Computed values

Task: estimate the DFT-r2SCAN result for cleavage along a (0001) plane doped with Rh at Ru sites in Ru (space group P63/mmc, no. 194) (Rh coverage 3.95 atoms nm⁻² or 1 per 4 primitive 1×1 cells of the plane, no net cell charge, cut through a 2.13 Å interlayer gap, Rh embedded in the bulk before separation) (remark: estimated from the stress that remains).
Answer: sheet-normal dilatation -0.01 Å